aqueous reaction CH3COOH + Ga(OH)2(NHGa(OH)2(H2O))(H2O) → Ga(OH)2(OC(O)(CH3))(H2O) + Ga(OH)2(NH2)(H2O), undissociated solutes at 1 mol L⁻¹ in pure water, no explicit solvent molecules | ωB97M-V/SMD//B3LYP-D4 (remark: checked against only a few measurements) | Gibbs energy of reaction at 25 °C -27.1 kJ/mol | electronic energy of reaction -13.8 kJ/mol
monoclinic (P21/c) HfO2 with N on 3.12% of the anion sites and compensating vacancies on 1.56% of the O sites, clamped to the polar phase's (001) plane at +2% biaxial strain, in its own lowest orientation, Hf32O61N2 cell | DFT (LDA) (remark: not checked against measurements) | mean static permittivity (at fixed strain) 17.4 | static permittivity normal to the film (at fixed strain, with its long axis in the film's plane and its twofold axis in the film's plane) 19.4 | mean optical permittivity 5.05 | lowest principal static permittivity (at fixed strain) 14.9 | middle principal static permittivity (at fixed strain) 17.8 | highest principal static permittivity (at fixed strain) 19.4
a-SiO2 functionalized with OH at 4.1 groups/nm², Sn atom (in C8H25N4Sn; bonded to 4 N, and to O of the surface) of reacted Sn(NMe2)4 (turned into C8H25N4Sn (with H from the slab, on O)), surface coverage 0.69 nm⁻² | r2SCAN ΔSCF on r2SCAN+rVV10 geometries (remark: not checked against measurements; one small patch, and a learned potential made the glass; the surface is metastable, as it has a lower form; other products may be lower) | core-level Sn 3d5/2 binding-energy shift (relative to Sn bonded to 4 N in gaseous Sn(NMe2)4) 0.62 eV | initial-state part of the Sn 3d5/2 shift (relative to Sn bonded to 4 N in gaseous Sn(NMe2)4) 1.23 eV | final-state (screening) part of the Sn 3d5/2 shift (relative to Sn bonded to 4 N in gaseous Sn(NMe2)4) -0.61 eV
SiH3 adsorbed on Si-terminated Mo5Si3(110) | rev-vdW-DF2 (remark: this method missed its lab check) | formation energy (against SiH4(g) and H2(g)) -1.31 eV
aqueous conversion of [Co(H2NSO3)(H2O)5]⁺ (octahedral, quartet, ligand bound by 1 amide N) to [Co(H2NSO3)(H2O)4]⁺ (octahedral, quartet, ligand bound by 1 amide N and 1 sulfuryl O), balanced by liquid water; ligand, in any protonation state: sulfamate | LC-ωPBE-D3(BJ)/SMD//B3LYP-D4 with no outer waters (remark: not checked against measurements) | standard Gibbs energy change at 25 °C 8.1 kJ/mol
titanium disilicide (Fddd, orthorhombic), Fe substituting for Si, a shortest, b intermediate, c longest | DFT-PBEsol (remark: not checked against measurements) | formation energy relative to that of Fe's most stable site (extreme Ti-rich limit, where a native defect costs no energy) 0.00 eV | formation energy relative to that of Fe's most stable site (extreme Si-rich limit, where a native defect costs no energy) 4.54 eV | formation energy relative to that of Fe's most stable site (chemical potentials midway between their two extremes) 1.90 eV
trinickel silicide (Pm-3m, cubic), one H atom captured by the Si monovacancy, Si vacancy creation plus H insertion beside 3 Ni, chemical potentials set by H2 gas and pure silicon | PBEsol on rescaled r2SCAN geometries (remark: not checked against measurements) | solution energy (without zero-point energy) 3.44 eV | solution energy (with zero-point energy from r2SCAN) 3.51 eV
Ge (Fd-3m), in shear on (111) along [11-2], other stresses relaxed | DFT-r2SCAN | volume change (at 21% shear strain) -0.7 % | volume change (at 24.5% shear strain) -1.0 % | volume change (at 28% shear strain) -1.5 % | volume change (at 31.5% shear strain) -2.1 % | volume change (at 35% shear strain) -2.7 % | volume change (at 38.5% shear strain) -3.5 %
bare (110)-oriented tantalum surface, S atom (in C2H5S; bonded to C, and to 4 Ta of the surface) of reacted EtSH (split into C2H5S (on Ta) and H (on Ta)), surface coverage 0.81 nm⁻² | PBEsol ΔSCF on r2SCAN+rVV10 geometries (remark: its lab check passed, but had no case like this; other products may be lower) | core-level S 2p3/2 binding energy (from the Fermi level, calibrated to one measured line) 163.14 eV
C dangling bond (backed by three Si) near the interface of nitrided SiO2 on 4H-SiC(11-20), interface 1, 0.8 Å inside the 4H-SiC | DFT-HSE06 (remark: one site in one model; shallow levels aren't counted) | stable charge with the Fermi level at the VBM of 4H-SiC 0.00 e | stable charge with the Fermi level at the CBM of 4H-SiC -1 e
amorphous 1:3:6 indium-gallium-zinc oxide, O atom (bonded to 1 Ga and 3 Zn at 1.84 to 2.26 Å), pristine, quenched model 1 | HSE06 on r2SCAN geometries (remark: such values missed their lab check; a learned potential made the glass; the sign means little, as η is near 1) | quadrupole coupling C_Q of ¹⁷O 4.04 MHz
aqueous [Cr(NO3)(H2O)5]²⁺, octahedral, quartet, ligand bound by 1 O; ligand, in any protonation state: nitrate | B3LYP-D4/C-PCM with no outer waters | highest harmonic wavenumber 3784 cm-1
the gas-phase reaction PtCl → Pt + Cl | PBE0-D3(BJ) (remark: not checked against measurements; spin-orbit coupling is treated only roughly; a ground state's spin is unsure) | bond dissociation enthalpy at 298 K 294.2 kJ/mol | reaction entropy at 298 K and 1 bar 99 J/(mol K)
gas-phase reaction [Y(OEt)3]2 → 2 Y(OEt)3 | a collision-limit estimate on ωB97M(2)//PBE0-D3(BJ) (remark: not checked against measurements) | log10 of an upper bound on the high-pressure rate constant in s⁻¹ (200 °C) -7.1 | log10 of an upper bound on the high-pressure rate constant in s⁻¹ (300 °C) -1.7 | log10 of an upper bound on the high-pressure rate constant in s⁻¹ (400 °C) 2.0
rutile magnesium difluoride (P4_2/mnm, tetragonal), P substituting for F, chemical potentials referenced to the elemental phases | DFT-HSE06 (remark: not checked against measurements) | formation energy with Fermi level at valence band top (charge 0) 10.29 eV | formation energy with Fermi level at valence band top (charge -1) 16.96 eV | formation energy with Fermi level at valence band top (charge -2) 24.73 eV
N migration (outward) at Al3Ta(110) (Al termination), 1.4 N atoms/nm², from the most stable subsurface site within 2.15 Å of the surface to the most stable surface site | RPBE on rescaled rev-vdW-DF2 geometries (remark: not checked against measurements; a lower route may have been missed) | overall barrier (without zero-point energy) 0.77 eV
SiH adlayer on the Si-terminated (10-11) surface of hexagonal MoSi2, supercell area of 1.07 nm² | optB88-vdW//rev-vdW-DF2 (remark: not checked against measurements) | mean formation energy per adsorbate (13.1 per nm², against SiH4(g) and H2(g)) -0.02 eV | mean formation energy per adsorbate (14.1 per nm², against SiH4(g) and H2(g)) 0.07 eV
theta-Al2O3 (C2/m), interstitial H next to interstitial H, charge 0, Cs symmetry, local vibrational mode: the highest of 5, mainly a stretch of H-H | DFT-r2SCAN | share of the mode's kinetic energy (on one of the defect's two H) 0.50 | share of the mode's kinetic energy (on the other of the defect's two H) 0.50
O on Se's site in free-standing monolayer 1T-PtSe2 | dielectric-dependent range-separated hybrid r2SCAN | most stable charge with Fermi level in mid gap 0.00 e | highest stable charge 0.00 e | lowest stable charge -1 e
amorphous MoO3 with 4.1 OH per nm² (a model of molybdenum's native oxide), (cyclopentadienyl)trimethoxohafnium adsorbed, 1.46 nm² cell | transition-state theory on rev-vdW-DF2//r2SCAN+rVV10 (remark: not checked against measurements; includes a rearrangement of the surface; one patch of a glass that a learned potential made) | Arrhenius activation energy of molecular desorption (250 °C) 1.61 eV | log10 of the rate constant of molecular desorption in s⁻¹ (150 °C) 3.3 | log10 of the rate constant of molecular desorption in s⁻¹ (250 °C) 6.9 | log10 of the rate constant of molecular desorption in s⁻¹ (350 °C) 9.4 | log10 of the rate constant of molecular desorption in s⁻¹ (450 °C) 11.2
defect of charge +2 consisting of holes self-trapped as a peroxide in an amorphous oxide of indium, gallium and zinc in the atomic ratio 1:1:4, no more than a few Å from an O site at the VB top that originally had Zn–O bonds of 1.86 and 1.89 Å and one In–O bond of 1.97 Å, Fermi level at E_c, defect-free film taken as zero | HSE06 (relaxed in HSE06) (remark: a learned potential made the glass; not checked against measurements, and a related check on crystals missed; one site in one model) | formation energy (charge +2) 4.09 eV
MoCl(NH2)⁺ + O + 2e⁻ channel in electron ionization of gaseous MoOCl(NH2) | PBE0-D3(BJ)//ωB97X-D3(BJ) (remark: not checked against measurements; a ground state's spin is unsure) | thermochemical threshold energy at 0 K 13.95 eV
nitrogen at the Σ5 [001](210) symmetrical tilt grain boundary in fcc copper, interstitially segregated, 7.0 solute atoms per square nanometre | r2SCAN + Landauer transport (remark: this method missed its lab check on pure metals' clean boundaries) | specific resistance added to the clean boundary's 1.26 fΩ m² | specific resistance 1.40 fΩ m² | mean electron reflection probability 61.9 % | Landauer conductance per area 0.4418 ×10¹⁵ S/m²
InGaZnO4 (amorphous), O atom (bonded to 1 In and 2 Ga; 2.82 Å from the defect) at an O vacancy holding one H (charge +1; as H on metal; the missing O was bonded to 3 In and 1 Zn; nearest metals Zn at 2.1 Å, In at 2.1 Å, In at 2.6 Å, In at 2.8 Å and Ga at 3.0 Å) | LAK on r2SCAN geometries (remark: such values missed their lab check; a learned potential made the glass; the structure isn't a minimum in HSE06) | quadrupole coupling C_Q of ¹⁷O 5.10 MHz
hcp Ru(0001) / melt-quenched Ti2ON (thickness ≈ 10 Å) / hcp Ru(0001) trilayer, minimum-energy sample out of 3 small ones, bottom layer first, close-packed directions ∥ | DFT-PBEsol (remark: the same calculation in r2SCAN missed its lab check; a learned potential made the glass; the film is partly ordered) | rigid work of separation (at the weakest rigid cut) 3.80 J/m² | relaxed work of separation (at the weakest rigid cut) 1.75 J/m² | rigid work of separation (between the lower Ru and the Ti2ON) 5.04 J/m² | rigid work of separation (between the Ti2ON and the upper Ru) 4.83 J/m²
gas-phase dissociation CoCl2(tmeda) → CoCl2 + tmeda, tmeda: tetramethylethylenediamine | PBE0-D3(BJ)//ωB97X-D3(BJ) (remark: not checked against measurements) | bond dissociation energy at 0 K 2.25 eV
a single Hf adatom on graphene | r2SCAN+rVV10 (remark: functionals disagree on its spin) | distance to the nearest C atom (at the easiest hop's saddle) 2.29 Å | height above the clean surface's outermost atom (at the easiest hop's saddle) 2.06 Å | Bader charge (at the easiest hop's saddle) 0.75 e | magnitude of its Hirshfeld spin moment (at the easiest hop's saddle) 0.85 μB
a free-standing (110) film of 6 cation layers cut from tetragonal (P42/nmc) ZrO2, indexed on a 3.6 × 3.6 × 5.2 Å cell, with 2 NH3 taken up on each face per 26 Å² cell | HSE06 on r2SCAN+rVV10 geometries (remark: not checked against measurements; it may have no barrier to the lower form; only metastable) | surface energy (mean of both faces, relative to the crystal and free NH3 at 0 K) 0.98 J/m² | energy relative to the bulk monoclinic (P21/c) phase and free NH3 at 0 K 364.4 meV per cation | energy change from the bare film (per NH3 taken up, negative if favorable) -0.666 eV
zinc-blende CdS (F-43m), Sn on S's site, with the pure elements as reservoirs | DFT-HSE06 (remark: not checked against measurements) | formation energy with Fermi level in mid gap 3.80 eV | most stable charge with Fermi level in mid gap 1 e | formation energy with Fermi level at valence band top (charge +4) 0.08 eV | formation energy with Fermi level at valence band top (charge +1) 2.74 eV | formation energy with Fermi level at valence band top (charge 0) 4.17 eV | formation energy with Fermi level at valence band top (charge -1) 6.13 eV
scission of surface-bound Ir(CH2CHCH)(CO)3 into surface-bound Ir(CO)3 and CH2CHCH on Ir(111) | RPBE//rev-vdW-DF2 | activation barrier from the adsorbed reactant 0.00 eV
amorphous In-Ga oxide (In:Ga = 1:1), O atom (bonded to 2 In and 2 Ga at 1.89 to 2.30 Å), defect-free, quenched sample 2 | HSE06 on r2SCAN geometries (remark: such values missed their lab check; a learned potential made the glass) | quadrupole coupling C_Q of ¹⁷O 1.78 MHz
Ru3Sn7 (Im-3m), r2SCAN structure | HSE06 + Boltzmann transport with a constant mean free path (remark: not checked against measurements) | transverse orbital magnetoresistance Δρ/ρ (averaged over three axes, with field times mean free path at 100 T nm) 4.7 % | transverse orbital magnetoresistance Δρ/ρ (averaged over three axes, with field times mean free path at 1000 T nm) 110 % | longitudinal orbital magnetoresistance Δρ/ρ (averaged over three axes, with field times mean free path at 100 T nm) 3.0 % | longitudinal orbital magnetoresistance Δρ/ρ (averaged over three axes, with field times mean free path at 1000 T nm) 37 %